Al(CH₃)₂ClF* → Al(CH₃)₂F* + Cl* on the Al-terminated D0₂₃ ZrAl₃(110) surface by r²SCAN+rVV10//rev-vdW-DF2 (remark: this method puts whole depositions too far uphill) → reaction energy (each species adsorbed separately) -0.22 eV
niobium diboride (NbB₂) (P6/mmm, hexagonal), Ta diffusing by the vacancy mechanism, on Nb's site, paired with a vacancy of Nb by RPBE on r²SCAN geometries (remark: the same calculation in r2SCAN missed its lab check) → activation energy of diffusion at a fixed vacancy concentration 6.04 eV
fragmentation of surface-bound Co(CH₂CHCH₂)(CO)₃ into Co(CO)₃ and CH₂CHCH₂ adsorbates on Si-terminated CoSi₂(111) after preadsorption of 6.1 × 10¹⁴ Co atoms/cm², 1.49 nm² cell by rev-vdW-DF2 (remark: this method missed its lab check on clean surfaces' barriers; the barrier may be far too high, as the path may not begin at the reactant's lowest pose; a lower path, on which other bonds change too, may exist; only an estimate, as no saddle converged) → energy of the transition state relative to the gas-phase reactant -1.78 eV
SiH₃SiH₂ adsorbed on Ru(0001) precovered with hexafluoroacetylacetonate at 1.3 per nm², 1.59 nm² cell, hfac: hexafluoroacetylacetonate by optB88-vdW//rev-vdW-DF2 (remark: the same calculation in rev-vdW-DF2 missed its lab check on clean surfaces; a bond is so stretched that an adsorbate may be little more than its pieces; an adsorbed state may be short-lived) → formation energy (against SiH4(g) and H2(g)) -4.30 eV
non-crystalline In–Ga–Zn oxide with [In]:[Ga]:[Zn] = 2:3:1, Ga atom (neighbours O at 1.82, 1.82, 1.90 and 1.92 Å; nearest metal Ga at 2.65 Å; 3.52 Å from the defect) at an O vacancy (charge +2; the missing O was bonded to 2 Ga and 1 Zn; nearest metals Ga at 2.0 Å, Zn at 2.1 Å, Zn at 2.7 Å, Ga at 3.2 Å and Ga at 3.2 Å) by HSE06 on r²SCAN geometries (remark: such values missed their lab check; a learned potential made the glass; includes a lasting rearrangement of the glass) → quadrupole coupling C_Q of ⁷¹Ga 19.7 MHz, field-gradient asymmetry η 0.13
bare Si0.5Ge0.5(100), with buckled dimers (p(2×2)), C atom (bonded to 2 F and C, and to Si of the surface) of intact adsorbed hexafluorobutadiene, coverage 0.82 per nm² by HSE06 ΔSCF on r²SCAN+rVV10 geometries (remark: not checked against measurements; one random arrangement of the alloy) → core-level C 1s binding-energy shift (relative to C bonded to 2 F and C in gaseous C4F6) -2.61 eV
a free-standing (001) film of 6 cation layers cut from polar orthorhombic (Pca21) ZrO2, polar axis c, 1×2 cell, with 2 × (OH⁻ added on the positive face and H⁺ added on the negative face), doped with 1 Mg for Zr and 1 O vacancy per 53 Å² cell, dopants in the middle layers by LDA on r²SCAN+rVV10 geometries (remark: not checked against measurements; the doped film is only metastable; includes a rearrangement of a face) → solution energy (taking up rock-salt MgO and giving off monoclinic ZrO2) 0.763 eV per Mg
amorphous InGaZnO4 with 6.9 OH per nm², band of the O-H stretch of hydrogen-bonded OH bonded to Ga and Hf (one mode per cell) at the reacting site after the step O-HfCl3* + H2O → O-HfCl2(OH)* + HCl (earlier: HfCl4 binds at O-H and loses Cl as HCl), 1.2 nm² cell by rev-vdW-DF2 (remark: not checked against measurements; one small patch, and a learned potential made the glass; other bonds also changed, which the equation doesn't show; the product may have lower forms) → infrared intensity (per cell, field normal to the surface) 4.1 km/mol
the reaction Al(CH3CH(CH2)CH3)3* → Al(CH3CH(CH2)CH3)2* + CH3CH(CH2)CH3* on Al-terminated RuAl(100) precovered with 3.7 Cl per nm², 1.61 nm² cell by RPBE//rev-vdW-DF2 (remark: the reactant is unbound in this method, so this means little) → activation barrier from the adsorbed reactant 0.51 eV
clean m-WO₃(001), etch step COF2(g) → COF (on 1 O) + F (on 1 W) (COF2 breaking its C-F bond), 1.08 nm² cell by transition-state theory on ωB97M-V//r²SCAN+rVV10 (remark: not checked against measurements) → log10 of the rate of crossing the barrier in s⁻¹ (from the gas at 1 Torr, per free site, 250 °C) -5.1, log10 of the rate constant of crossing the barrier in s⁻¹ (from the adsorbed state, 25 °C) -9.4, log10 of the rate constant of crossing the barrier in s⁻¹ (from the adsorbed state, 250 °C) -0.4
hydroxylated w-ZnO(0001) with a bridging OH coverage of 5.6 nm⁻², surface O atom (bonded to 2 H and Zn; donating an H bond to O; 0.6 Å above the adsorbate-free surface's top heavy atom) beside intact adsorbed BCl3, coverage 0.92 per nm² by r²SCAN ΔSCF on r²SCAN+rVV10 geometries (remark: its lab check passed, but had no case like this; the slab has an unscreened polarization field; at best metastable, as a reacted form is lower; a bond of the surface opens) → final-state (screening) part of the O 1s shift (relative to the substrate's own line) 1.89 eV
iridium (Ir) (Fm-3m, cubic), interstitial B at the dislocation whose line lies at 60° to its 1/2⟨110⟩ Burgers vector, Burgers vector 1/2⟨110⟩, line along ⟨110⟩, glide plane (111), one defect per 8.1 Å of line by DFT-PBEsol → distance of its best site from the core's centre 5.4 Å